Relaxed structures from a DFT study of an extra N atom in amorphous TiSi

They can include metastable forms, forms that only their symmetry keeps from distorting, and reference structures, such as a clean host or a free molecule. Many lattices were held, and may come from another functional. Learned potentials proposed many of the starting structures, and made any amorphous part.

A cell of the glass with one added N atom (1 N, 54 Si and 54 Ti atoms), relaxed in r2SCAN:
109
Lattice="11.8635 -0.1033 0.1679 -0.1041 11.6021 0.0226 0.1663 0.0246 11.7166" pbc="T T T"
Si 1.333 7.724 0.115
Ti 10.505 7.375 0.257
Ti 3.104 9.645 0.318
Si 2.778 4.697 0.593
Ti 0.857 3.11 0.808
Ti 9.222 2.871 0.902
Si 10.952 4.87 0.858
Si 10.204 9.766 0.91
Ti 6.347 1.998 1.06
Si 5.213 4.687 1.171
Si 8.589 5.441 1.25
Si 4.423 0.126 1.267
Si 6.5 10.611 1.345
Ti 1.795 0.231 1.383
Ti 8.009 8.202 1.754
Ti 8.872 -0.012 1.934
Ti 3.754 2.544 1.917
Si 11.021 1.679 2.1
Si 2.755 7.763 2.067
Ti 0.589 9.181 2.052
Ti 0.805 6.22 2.173
Ti 5.136 8.48 2.478
Si 6.419 6.173 2.666
Si 1.924 4.013 2.866
Si 10.019 6.676 2.905
Si 2.977 9.954 2.891
Si 11.364 11.209 2.881
Ti 3.815 5.726 3.074
Si 7.92 1.968 3.204
Ti 11.23 4.003 3.341
Si 5.769 3.252 3.412
Ti 5.905 0.389 3.594
Ti 9.716 9.507 3.571
Ti 1.099 1.811 3.661
Ti 8.29 4.428 3.704
Si 7.045 9.649 3.685
Si 3.305 0.657 3.818
Si -0.003 8.124 4.187
Ti 10.289 1.312 4.472
Ti 7.891 7.275 4.547
Ti 1.162 10.568 4.635
Si 8.223 11.446 4.646
Si 1.396 5.478 4.674
Ti 2.491 7.923 4.74
Ti 3.364 3.347 4.804
Si 5.222 7.615 4.95
Ti 4.364 10.104 5.043
Ti 6 5.014 5.193
Ti 10.699 5.957 5.39
Si 9.894 3.578 5.488
Si 3.68 5.818 5.623
Si 9.845 8.464 5.687
Ti 7.76 2.017 5.878
Si 0.315 0.924 5.966
Ti 0.431 3.422 5.987
Si 5.241 2.632 6.192
Si 8.275 5.242 6.198
Si 5.788 0.349 6.257
Ti 2.94 0.748 6.419
Ti 7.147 9.611 6.352
Ti 10.091 10.778 6.679
Ti 0.201 8.347 6.787
Si 2.58 9.698 6.757
Si 6.671 7.006 6.943
Si 10.064 1.721 7.087
N 2.122 7.944 7.165
Ti 1.769 5.832 7.296
Si 2.601 3.112 7.382
Ti 4.183 7.78 7.457
Ti 9.188 7.243 7.592
Si 0.68 10.751 7.572
Ti 4.653 4.709 7.714
Si 10.126 4.859 7.75
Si 4.916 10.528 8
Si 6.657 3.052 8.16
Ti 7.345 0.296 8.45
Ti 0.199 1.414 8.509
Si 0.346 4.015 8.492
Si 8.677 9.703 8.452
Ti 4.539 1.598 8.568
Ti 7.556 5.356 8.828
Si 11.321 6.947 9.144
Ti 6.578 8.621 9.061
Si 9.759 0.118 9.238
Ti 9.15 2.664 9.283
Ti 1.753 8.304 9.276
Si 3.184 5.841 9.432
Ti 2.586 11.19 9.413
Si 5.396 6.467 9.486
Ti 10.994 9.57 9.551
Si 4.129 9 9.784
Ti 2.476 3.381 9.897
Si 8.91 7.633 10.066
Si 6.415 1.906 10.221
Ti 9.798 5.185 10.369
Ti 5.128 4.098 10.501
Ti 0.966 5.594 10.6
Ti 5.482 11.116 10.555
Si 11.395 3.043 10.687
Si 1.379 1.302 10.779
Si 3.996 1.578 11.116
Ti 8.3 9.883 11.076
Si 8.262 0.836 11.175
Si 7.638 4 11.155
Si 0.834 10.123 11.27
Ti 10.879 0.554 11.483
Ti 6.96 6.558 11.521
Ti 3.988 6.929 11.658
Si 5.897 8.828 11.662

A cell of the glass with one added N atom (1 N, 54 Si and 54 Ti atoms), relaxed in r2SCAN:
109
Lattice="11.635 0.0696 -0.0182 0.0694 11.7844 0.1987 -0.0184 0.195 11.8567" pbc="T T T"
Si 9.687 2.182 0.222
Si 6.423 4.803 0.409
Ti 9.105 4.617 0.629
Ti 4.964 7.019 0.568
Si 7.704 6.759 0.671
Ti 2.316 8.889 0.681
Ti 7.233 2.189 1.028
Si 11.59 7.907 0.952
Ti 7.126 9.19 1.006
Si 4.766 1.68 1.121
Si 4.639 9.792 1.262
Si 9.707 9.781 1.277
Ti 2.37 2.747 1.387
Ti 2.144 5.904 1.43
Si 1.32 11.507 1.458
Si 11.296 5.513 1.594
Si 7.978 11.466 1.595
Ti 10.344 0.338 1.938
Si 11.46 2.723 1.891
Ti 4.591 4.239 2.03
Ti 9.53 7.385 2.404
Ti 0.263 9.633 2.737
Ti 7.448 5.253 2.838
N 2.713 4.338 2.85
Ti 5.831 11.479 2.886
Si 8.621 3.114 3.012
Si 5.313 6.541 3.015
Si 3.676 1.146 3.095
Si 2.424 8.109 3.165
Ti 2.983 10.563 3.167
Si 8.135 0.801 3.485
Si 7.31 7.774 3.489
Ti 1.084 0.966 3.573
Ti 0.273 6.776 3.747
Ti 8.59 10.013 3.674
Ti 6.053 2.3 3.786
Ti 0.934 4.117 3.83
Si 9.997 5.054 3.879
Ti 4.944 8.842 3.899
Ti 3.292 5.879 4.194
Si 5.544 4.601 4.416
Ti 10.407 2.263 4.52
Ti 3.331 3.098 4.48
Si 10.529 8.728 4.51
Si 11.014 11.122 4.601
Ti 8.971 6.928 5.426
Ti 1.44 9.47 5.415
Ti 8.024 4.28 5.465
Si 2.415 0.19 5.608
Ti 5.87 6.859 5.617
Si 7.204 9.001 5.597
Si 4.421 10.609 5.606
Ti 6.84 11.495 5.643
Si 9.23 0.316 5.695
Si 4.701 1.268 5.67
Si 0.981 2.325 5.813
Si 1.522 6.146 5.819
Si 7.369 2.043 6.05
Ti 11.119 4.829 6.354
Si 11.413 7.658 6.364
Si 3.993 8.482 6.61
Si 2.281 3.983 6.742
Ti 9.499 9.713 6.709
Ti 0.021 0.118 6.81
Ti 4.939 3.845 6.813
Si 3.646 6.109 6.854
Si 9.726 2.613 7.108
Si 6.803 5.545 7.431
Si 5.821 1.234 7.793
Ti 3.037 1.694 7.786
Si 9.097 5.172 7.77
Si 7.63 7.869 7.769
Ti 5.963 9.937 7.791
Ti 2.87 10.485 7.925
Si 0.283 9.445 8.05
Ti 8.355 0.263 8.066
Ti 1.986 7.576 8.183
Ti 7.413 3.241 8.254
Ti 0.555 2.826 8.448
Ti 10.139 7.469 8.486
Ti 5.153 7.209 8.727
Si 0.314 5.352 8.943
Ti 2.923 4.861 9.101
Si 1.316 0.275 9.231
Si 10.649 0.806 9.198
Si 5.508 4.728 9.327
Si 9.684 9.969 9.281
Si 4.625 11.738 9.469
Ti 9.8 3.335 9.693
Ti 7.796 5.984 9.862
Si 7.262 1.479 10.087
Si 2.091 9.552 10.1
Si 7.255 10.332 10.111
Ti 4.909 2.464 10.383
Si 2.328 2.553 10.364
Ti 0.552 7.514 10.466
Si 6.766 8.09 10.547
Si 10.266 5.93 10.566
Ti 4.647 9.463 10.57
Si 7.431 3.695 10.698
Si 3.084 7.21 10.651
Ti 9.374 8.319 11.193
Ti 9.101 11.747 11.206
Ti 0.239 1.482 11.364
Ti 0.473 4.255 11.418
Ti 11.633 10.549 11.439
Si 3.408 4.671 11.541
Ti 3.127 11.868 11.558
Ti 5.982 11.821 11.821

A cell of the glass with one added N atom (1 N, 54 Si and 54 Ti atoms), relaxed in r2SCAN:
109
Lattice="11.7049 -0.2435 0.2942 -0.2384 11.8014 0.0396 0.2898 0.0409 11.7197" pbc="T T T"
Si 2.21 2.189 0.108
Ti 4.815 0.95 0.246
Ti 4.087 4.013 0.375
Si 8.765 2.519 0.592
Ti 10.18 4.682 0.727
Si 11.379 2.445 0.841
Si 2.563 6.044 0.902
Ti 10.081 0.283 1.145
Si 0.305 6.349 1.148
Si 3.433 10.503 1.135
Ti 9.967 7.726 1.22
Ti 4.659 7.844 1.272
Si 5.801 10.395 1.324
Ti 1.626 8.517 1.503
Ti 1.613 0.147 1.558
Ti 6.854 5.035 1.56
Si 5.889 2.547 2.024
Si 3.404 2.116 2.114
Ti 1.342 3.712 2.149
Si 7.141 7.639 2.1
Ti 7.497 0.517 2.207
Si 11.056 9.92 2.179
Si 4.3 5.53 2.417
Ti 8.417 9.849 2.39
Ti 9.497 2.752 2.99
Ti 4.861 0.365 3.162
Si 11.637 1.236 3.331
Si 10.96 4.849 3.386
Ti 8.861 6.231 3.37
Ti 1.602 5.976 3.541
Si 11.386 7.434 3.476
Si 3.389 7.797 3.509
Si 2.778 10.392 3.51
Ti 5.478 9.427 3.608
Si 9.581 -0.021 3.792
Ti 4.485 3.529 3.926
Si 0.503 10.886 3.874
Si 7.062 4.493 4.063
Ti 5.742 6.748 4.085
Ti 2.285 1.221 4.305
Si 6.796 1.923 4.277
Si 7.732 8.337 4.373
Ti 10.122 9.289 4.66
Si 6.707 11.281 4.793
Si 2.177 3.885 4.964
Ti 1.448 8.662 4.965
Ti 11.464 3.082 5.177
Si 9.201 4.292 5.167
Si 4.748 1.538 5.695
Si 5.188 5.027 5.72
Si 4.337 8.224 5.721
Ti 8.95 1.678 5.765
Ti 10.876 6.366 5.768
Ti 4.131 10.797 5.75
Ti 11.204 0.106 5.934
Ti 2.877 6.205 5.868
Ti 7.644 6.13 6.033
Ti 6.732 3.268 6.387
Si 1.538 11.005 6.387
Si 1.492 2.042 6.536
Ti 6.578 9.063 6.508
Si 8.688 10.641 6.465
Si 9.059 8.161 6.636
Ti 6.869 0.483 7.246
Ti 3.608 3.591 7.243
Si 1.028 7.56 7.247
Ti 0.784 4.642 7.314
Si 10.935 2.174 7.473
Ti 9.739 4.42 7.604
Ti 5.195 6.281 7.744
Ti 3.495 0.616 7.833
Ti 3.387 8.555 8.077
Ti 10.73 9.512 8.087
Si 5.142 10.384 8.14
Si 9.547 0.263 8.171
Si 8.355 2.434 8.266
Si 7.318 4.867 8.283
Ti 0.496 0.361 8.412
Si 2.611 6.017 8.449
Si 10.701 6.673 8.484
Ti 8.226 7.153 8.724
Si 1.476 10.038 8.776
Si 1.573 2.542 8.873
Ti 5.977 2.891 9.148
Si 5.946 8.192 9.109
Ti 7.745 10.113 9.149
Si 5.62 0.359 9.573
Si 4.272 4.712 9.606
Si 3.73 2.291 9.85
Si 11.061 4.871 9.915
Ti 10.718 2.309 10.075
Ti 0.791 7.312 10.088
Ti 8.618 4.072 10.319
Si 10.015 11.308 10.324
Ti 8.053 1.064 10.377
Si 9.784 8.562 10.37
Ti 3.768 7.019 10.475
Ti 2.679 11.643 10.532
Ti 1.701 4.485 10.582
Ti 6.358 5.787 10.559
Si 2.509 9.132 10.686
Ti 4.965 9.825 10.775
Si 0.622 0.783 10.922
N 5.519 7.746 11.028
Ti 0.106 10.062 11.072
Si 8.774 6.298 11.424
Ti 7.362 8.375 11.412
Si 6.696 3.105 11.53
Si 8.086 10.757 11.751
